At the WC level, cubic Co$_{2}$GaGe in Fm$\bar{3}$m (ε_[111] = +2.25%, uniaxial) shows a net magnetic moment μ of 0.29 μB per atom.